First-principles data

Formula	Case	Functional	Remark	Gallium-71 quadrupolar coupling C_Q [MHz]
amorphous InGaZnO₄	Ga atom (bonded to 4 O at 1.81 to 1.92 Å), non-defective cell, melt-quench realization 5	HSE06 on r2SCAN geometries	such values missed their lab check; a learned potential made the glass	21.6